HgP2 (No. 194) by DFT-PBEsol -> heat of formation 0.04 eV per atom
Ta2Ru (No. 139) by DFT-PBEsol -> heat of formation -0.27 eV per atom
LuHOSe (No. 11) by r2SCAN+D3(BJ) (remark: doubtful: it includes the strain energy of another functional's geometry) -> heat of formation -2.15 eV per atom
BaSrPtZn (No. 160) by vdW-DF3-opt1 -> heat of formation -0.59 eV per atom
HfGa5 (No. 65) by PET-MAD-S 1.6 (machine-learned potential) -> heat of formation -0.18 eV per atom
LuSeH (No. 187) by r2SCAN+D4 -> heat of formation -1.60 eV per atom
AuCu6Ge (No. 187) by DFT-PBEsol -> heat of formation -0.04 eV per atom
CaPd2Al (Pmmn) by WC (remark: doubtful: it includes the strain energy of another functional's geometry) -> heat of formation -0.77 eV per atom
HfZrSi4C6 (No. 8) by DFT (LDA) (remark: doubtful: it includes the strain energy of another functional's geometry) -> heat of formation -0.05 eV per atom
In2SeI4 (No. 139) by optB88-vdW -> heat of formation -0.58 eV per atom
Sc4Al3N7 (No. 166) by hybrid DFT (HSE06) (remark: doubtful: it includes the strain energy of another functional's geometry) -> heat of formation -1.68 eV per atom
Cu3Zn2Al (No. 65) by DFT-PBEsol -> heat of formation -0.15 eV per atom
InPO4 (No. 141) by DFT (r2SCAN) -> heat of formation -2.26 eV per atom
Cu2ZnGeTe4 (No. 82) by PET-OMat-S (machine-learned potential) -> heat of formation -0.20 eV per atom
BaCu2BP (No. 107) by vdW-DF -> heat of formation -0.17 eV per atom
rocksalt GeTe by optB88-vdW (remark: doubtful: it includes the strain energy of another functional's geometry) -> heat of formation -0.12 eV per atom [measured: GeTe (R3m): formation enthalpy -33.4 kJ/mol (298 K)]
Mn2GaGe (No. 225) by DFT (r2SCAN) -> heat of formation 0.03 eV per atom
WPt2Ni (I4/mmm) by DFT-PBEsol -> heat of formation -0.28 eV per atom
KCsO (No. 129) by DFT-PBEsol -> heat of formation -0.91 eV per atom
BaMgCu (No. 187) by SG4 -> heat of formation 0.09 eV per atom
V2NbSb (Ama2) by DFT-PBEsol -> heat of formation -0.25 eV per atom
Zn5Si (No. 189) by DFT (LDA) (remark: doubtful: it includes the strain energy of another functional's geometry) -> heat of formation 0.16 eV per atom
ordered Hf0.25Ti0.75C (No. 221) by DFT-PBEsol -> heat of formation -0.89 eV per atom
MgMoO4 (No. 14) by GAM -> heat of formation -2.00 eV per atom [measured: MgMoO4 (C2/m): formation enthalpy -1400.1 kJ/mol (298 K)]